{"formula": "TiCdAl2", "sg": "P4/mmm", "xc": "DFT (r2SCAN)", "shear modulus [GPa]": 72, "elastic modulus (E) [GPa]": 176}
{"formula": "VZn6", "sg": "R-3", "case": "(11-20) surface", "xc": "r²SCAN+rVV10", "γ_surf [J m⁻²]": 1.24}